Simulation summary

[PBEsol] RuCoNiSi6 (ruthenium cobalt nickel silicide) (Imm2): electronic density of states near the Fermi level (within about 0.2 eV) = 0.344 states/eV per atom
[PBEsol] TaW (Cmmm): electronic density of states near the Fermi level (within about 0.2 eV) = 0.709 states/eV per atom, average v_F = 6.643 10⁵ m/s
[PBE] intermetallic FeCo2Pd (P4mm), +2.4% biaxial strain in the (110) plane: electronic density of states near the Fermi level (within about 0.2 eV) = 0.863 states/eV per atom, average v_F = 3.390 10⁵ m/s, degree of spin polarisation around E_F = -61.85 %, maximum site-projected spin moment = 2.815 μ_B, strain energy per atom = 7.904 meV atom⁻¹, mean in-plane stress (negative in compression) = 4.258 GPa
[LDA] ZrSnSe4 (zirconium tin selenide) (P2/m), +1.5% biaxial strain in the (100) plane (remark: doubtful: the k-mesh, or the interpolation on it, may be too coarse): electronic density of states near the Fermi level (within about 0.2 eV) = 0.256 states/eV per atom
[PBE] Ba2RuTaO6 (barium ruthenium tantalum oxide) (P4/mmm): electronic density of states near the Fermi level (within about 0.2 eV) = 0.290 states/eV per atom, degree of spin polarisation around E_F = -37.58 %, maximum site-projected spin moment = 0.766 μ_B
[PBEsol] HfTa2NbC4 (Cm), -2.25% biaxial strain in the (001) plane, other dimensions held: electronic density of states near the Fermi level (within about 0.2 eV) = 0.292 states/eV per atom, strain energy per atom = 30.44 meV atom⁻¹, mean in-plane stress (negative in compression) = -20.25 GPa
[LDA] Pb2Ti2P3F3 (Pmmm), -4.5% biaxial strain in the (001) plane: electronic density of states near the Fermi level (within about 0.2 eV) = 0.352 states/eV per atom, strain energy per atom = 44.20 meV atom⁻¹, mean in-plane stress (negative in compression) = -9.810 GPa
[PBE+D3(BJ)] VPtSe4 (vanadium platinum selenide) (P2/m): electronic density of states near the Fermi level (within about 0.2 eV) = 0.497 states/eV per atom, degree of spin polarisation around E_F = 60.64 %, maximum site-projected spin moment = 1.241 μ_B